First-principles data

Calculations on CuPtTe$_4$ [P2/m] with r2SCAN+rVV10 yield an interband ε2 (3 eV) of 7.4 and an interband ε2 (5 eV) of 5.5. Calculations on K2CdPt2O6 [C2/m] with DFT (r2SCAN) yield an electrons per atom (filled shells, O 2p) of 5.0 and a band centre from the valence band top (filled shells, O 2p) of -3.25 eV. Calculations on Sc$_3$Sn$_7$ [Cmmm] with DFT (r2SCAN) yield an interband ε2 (3 eV) of 16 and an interband ε2 (5 eV) of 8.8. Calculations on Au$_3$Zn$_5$ [Cmmm] with DFT (r2SCAN) yield a calculated band gap of 0.00 eV.